Simulation summary

Formula; Symmetry; Case; Functional; Result
YTeBr; Pmmn; +2% biaxial strain in the (001) plane, other dimensions held; DD-RSH-CAM; calculated minimum direct band gap 2.931 eV
TiV3; Fm-3m, cubic; -; PET-MAD-S 1.6 (machine-learned potential); atomic volume 14.2 A^3/atom
RhScBr6; C2, monoclinic; on the lattice of RhAlBr6; r2SCAN meta-GGA; calculated minimum direct band gap 1.932 eV
Y2Cu3Zn; R-3m, rhombohedral; -; MACE-MPA-0 (machine-learned potential); "modulus of rigidity (Hill average) 28.18 GPa; Hill-averaged Young's modulus 75.05 GPa; c11 120.1 GPa; c12 49.16 GPa; c13 54.32 GPa; c33 113.3 GPa"